Task: estimate the DFT (r2SCAN) result for Cd2GeSiP4 [I-4].
Answer: volume 21.8 Å3/atom

Task: estimate the DFT (r2SCAN) result for CaIrSi3 [I4mm].
Answer: volume 17.3 Å3/atom

Q: What does DFT (r2SCAN) give for orthorhombic CaNiO3 [Cmcm]?
A: The volume is 9.9 Å3/atom.

Task: estimate the DFT (r2SCAN) result for Tl3IO6 [R3].
Answer: volume 18.6 Å3/atom

Task: estimate the DFT (r2SCAN) result for Mg6Si4C4O7 [P-3m1].
Answer: volume 9.7 Å3/atom

Q: What does DFT (r2SCAN) give for cubic KSr3Ta4O12 [Im-3]?
A: The volume is 13.0 Å3/atom.

Q: What does DFT (r2SCAN) give for orthorhombic RaTl [Cmcm]?
A: The volume is 45.1 Å3/atom.

Q: What does DFT (r2SCAN) give for tetragonal LaAg8In3 [I4_1/amd]?
A: The volume is 20.7 Å3/atom.

Task: estimate the DFT (LDA) result for cubic MgPdAs [F-43m].
Answer: volume 17.7 Å3/atom

Q: What does DFT (r2SCAN) give for rhombohedral Cu3ZnS8 [R-3]?
A: The volume is 16.5 Å3/atom.

Q: What does r2SCAN+U give for orthorhombic Cs4KNiO4 [Pbca]?
A: The volume is 25.6 Å3/atom.

Q: What does r2SCAN+rVV10 give for orthorhombic InSbS [Pbam]?
A: The volume is 28.5 Å3/atom.